Simulation summary

- Cd3Ag2Cl8(0001) surface (No. 166): r²SCAN+rVV10 ionisation energy 6.49 eV
- BiZnBa2N(001) surface (No. 11): r²SCAN+rVV10 ionisation energy 2.40 eV
- Tl2Zn3O4 (C2/c), (110) surface: r²SCAN+rVV10 ionisation energy 4.80 eV
- 2H-PbI2 (P-3m1), (0001) surface: rev-vdW-DF2 ionisation energy 6.46 eV
- perovskite HfSrS3(100) surface: r²SCAN+rVV10 ionisation energy 6.35 eV
- YOBr (P4/nmm), (001) surface: rev-vdW-DF2 ionisation energy 7.33 eV
- Mo3O2S6(0001) surface (No. 150): r²SCAN+D4 ionisation energy 7.31 eV
- AcCuO2(01-12) surface (No. 166): r²SCAN+rVV10 ionisation energy 3.80 eV
- BeLiP(001) surface (No. 129): r²SCAN+rVV10 ionisation energy 3.22 eV
- Mg3TeO6(11-20) surface (No. 148): DFT (r2SCAN) ionisation energy 5.78 eV
- NaCaAs (P4/nmm), (001) surface: r²SCAN+rVV10 ionisation energy 3.45 eV
- Ca2O(OH)2 (P-3m1), (0001) surface: r²SCAN+rVV10 ionisation energy 4.53 eV
- 2H-CdI2 (P-3m1), (0001) surface: r²SCAN+rVV10 ionisation energy 6.61 eV
- BiKTe2(10-14) surface (No. 166): DFT (r2SCAN) ionisation energy 4.82 eV
- ReTaO6(001) surface (No. 12): r²SCAN+rVV10 ionisation energy 7.55 eV
- BeK4P2(0001) surface (No. 166): r²SCAN+rVV10 ionisation energy 2.44 eV
- Pb2TeI2(0001) surface (No. 164): r²SCAN+rVV10 ionisation energy 6.13 eV
- Ba2Ru (Fm-3m), (111) surface: r²SCAN+rVV10 ionisation energy 2.28 eV
- PtSiS(100) surface (No. 198): DFT (r2SCAN) ionisation energy 5.65 eV
- Ca2TeI2(0001) surface (No. 166): r²SCAN+rVV10 ionisation energy 6.32 eV
- CrHgO4(112) surface (No. 63), no spin: r²SCAN+rVV10 ionisation energy 7.06 eV
- ilmenite-type TiSnO3 (R-3), (0001) surface: vdW-DF-cx ionisation energy 4.79 eV
- AcCaTeI3(001) surface (No. 11): r²SCAN+rVV10 ionisation energy 6.08 eV
- PbCdI4 (C2/m), (100) surface: r²SCAN+rVV10 ionisation energy 6.33 eV
- ZnPbLi2O4(100) surface (No. 82): r²SCAN+rVV10 ionisation energy 6.94 eV
- AgTaO3 (R-3c), (10-14) surface: r²SCAN+rVV10 ionisation energy 5.84 eV
- B3 ZnO(110) surface: r²SCAN+rVV10 ionisation energy 6.09 eV [lab value: ZnO (P63mc): ionisation energy = 7.3 eV (n-type, photoelectric emission)]
- Zr3Hg2Te8(0001) surface (No. 166): r²SCAN+rVV10 ionisation energy 5.26 eV
- GaTeI (Pmn21), (010) surface: rev-vdW-DF2 ionisation energy 5.88 eV
- β-SrCN2 (R-3m), (01-12) surface: r²SCAN+rVV10 ionisation energy 4.44 eV
- Cu2SrO2(001) surface (No. 141): r²SCAN+rVV10 ionisation energy 3.45 eV
- SnHgCl6(0001) surface (No. 149): r²SCAN+rVV10 ionisation energy 7.92 eV